DFT results

## O vacancy in the interfacial region of orthorhombic Hf0.5Zr0.5O2(100) on amorphous SiO2, 5.7 Å from interface 2 on the o-Hf0.5Zr0.5O2 side, site with 2 Hf and 1 Zr neighbours
r2SCAN meta-GGA results
remark: one site in one model; the same calculation in HSE06 missed its lab check
trap level E_t(0/-2) referenced to E_V of orthorhombic Hf0.5Zr0.5O2: 4.17 eV